DFT results

ωB97X-D3(BJ) predicts that the transition state of the gas-phase ligand exchange Co(Me-amd)2 + Al(CH3)3 → Co(Me-amd)(CH3) + Al(Me-amd)(CH3)2 (quartet path, step 2 of 2; Me-amd: N,N'-dimethylacetamidinate) has an interatomic distance R(Co-N) for the bond cleaved during the reaction of 2.05 Å, a MBO(Co–N) for the bond broken during the reaction of 0.36, an interatomic distance R(Al-C) for the bond cleaved during the reaction of 2.49 Å, a MBO(Al–C) for the bond broken during the reaction of 0.31, a Co–C separation for the bond created by the reaction of 2.06 Å and a Mayer bond order (MBO) of the Co–C bond created during the reaction of 0.79.